Calculated properties

Within LDA, an isolated sheet of monoclinic ordered HfS1.5Se0.5 in Cm (1L) (remark: doubtful: it includes the strain energy of another functional's geometry) is found to have a formation energy of -1.62 eV/atom. The (11-20) face of trigonal gallium aluminum antimonide (GaAl2Sb3) in P3m1 (8.7 Å thin film) was studied in PBEsol, where its electron affinity equals 4.16 eV. Within PBE, W substituting for Mo in Mo4GaS8 in F-43m (1 in 8) (remark: doubtful) is found to have a density of states within about 0.4 eV of the Fermi level of 0.366 states/eV per atom and a spin polarisation near the Fermi level of -22.84 %. B substituting for Si (site 5 of 5) in Ge3Si5 in P1 (1 in 20) was studied in PBEsol, where its calculated gap between filled and empty levels equals 0.000 eV.